Computed values

When orthorhombic cesium lead bromide (-0.8% strain applied along the [010] axis) is calculated with r²SCAN, the strain energy is 0.148 meV per atom and the uniaxial tensile stress (negative in compression) is -0.155 GPa.